First-principles data

We ran r2SCAN meta-GGA on AlGaNP (P1) (+2.25% uniaxial strain along [100], other dimensions held) and found that its ⟨d_NN⟩ is 2.056 Å, its minimum first-shell distance around P is 2.255 Å and its maximum distance from P to its first-shell neighbors is 2.367 Å.
We ran r²SCAN+D3(BJ) on rhombohedral LaH2I (R-3m) (sheared by +4.5% between the [11-20] and [1-100] axes) and found that its ⟨d_NN⟩ is 2.592 Å, its minimum first-shell distance around H is 2.353 Å and its maximum distance from H to its first-shell neighbors is 2.829 Å.
When MgAgSe2O6 (C2/m) (+2.4% uniaxial strain along [100], other dimensions held) is calculated with r2SCAN meta-GGA, the ⟨d_NN⟩ is 1.770 Å, the minimum first-shell distance around Mg is 2.029 Å and the maximum distance from Mg to its first-shell neighbors is 2.155 Å.
When triclinic SrNa2SiS3Se (P1) (cell parameters taken from SrAg2SiS3Se) is calculated with DFT (PBEsol), the ⟨d_NN⟩ is 2.407 Å and the average of the 5 shortest interatomic distances from the Na site is 2.892 Å.
We ran r2SCAN meta-GGA on tetragonal Lu10CuAu (I4/mmm) (+2.4% strain along the [001] axis, no transverse cell relaxation) and found that its ⟨d_NN⟩ is 3.197 Å, its minimum first-shell distance around Au is 2.982 Å and its maximum distance from Au to its first-shell neighbors is 2.982 Å.
We ran r2SCAN meta-GGA on rhombohedral V3Mo3Au2 (R32) (cell parameters taken from V3Mo3Ni2) and found that its ⟨d_NN⟩ is 2.436 Å and its average of the 12 shortest interatomic distances from the Au site is 2.661 Å.
We ran DFT (PBEsol) on trigonal Zn3S2Se (P3m1) ((0001) plane strained biaxially by +3%, remaining dimensions unchanged) and found that its ⟨d_NN⟩ is 2.372 Å, its minimum first-shell distance around Se is 2.450 Å and its maximum distance from Se to its first-shell neighbors is 2.469 Å.
When tetragonal Lu4Ti2MgZnN2 (I4/mmm) (cell parameters taken from Sc4Ti2MgZnN2) is calculated with r2SCAN meta-GGA, the ⟨d_NN⟩ is 2.328 Å and the average of the 2 shortest interatomic distances from the Lu site is 2.210 Å.
We ran r2SCAN meta-GGA on rhombohedral GaAl4N2As3 (R3m) ((0001) plane strained biaxially by +1.5%, remaining dimensions unchanged) and found that its ⟨d_NN⟩ is 2.166 Å, its minimum first-shell distance around N is 1.873 Å and its maximum distance from N to its first-shell neighbors is 2.194 Å.
When C40 VSi2 (P6_222) (sheared by +1.5% between the [11-20] and [1-100] axes) is calculated with r2SCAN meta-GGA, the ⟨d_NN⟩ is 2.471 Å, the minimum first-shell distance around V is 2.487 Å and the maximum distance from V to its first-shell neighbors is 2.669 Å.
When tetragonal K2MnI5Br (I4mm) (cell parameters taken from Rb2MnI5Br) is calculated with r2SCAN meta-GGA, the ⟨d_NN⟩ is 2.941 Å and the average of the 12 shortest interatomic distances from the K site is 3.966 Å.
When hexagonal Ti4SeS (P-6m2) (cell parameters taken from Hf4SeS) is calculated with r2SCAN meta-GGA, the ⟨d_NN⟩ is 2.693 Å and the avg. 1NN shell distance (Ti site) is 3.050 Å.
When hexagonal SrAuP (P6_3/mmc) (cell parameters taken from SrAuAs) is calculated with r2SCAN meta-GGA, the ⟨d_NN⟩ is 2.846 Å and the average of the 3 shortest interatomic distances from the P site is 2.591 Å.
When Pb6SSe5 (C2/m) (+1% biaxial strain in the (100) plane, other dimensions held) is calculated with HSE06 hybrid DFT, the ⟨d_NN⟩ is 3.056 Å, the minimum first-shell distance around Se is 3.080 Å and the maximum distance from Se to its first-shell neighbors is 3.152 Å.
When BaCd5 (P6/mmm) (on the lattice of BaAg5) is calculated with r2SCAN meta-GGA, the ⟨d_NN⟩ is 2.934 Å and the avg. 1NN shell distance (Cd site) is 2.874 Å.
When orthorhombic VWAuPt (Pmmm) (cell parameters taken from VWRhPt) is calculated with r2SCAN meta-GGA, the ⟨d_NN⟩ is 2.702 Å and the average of the 12 shortest interatomic distances from the Au site is 2.724 Å.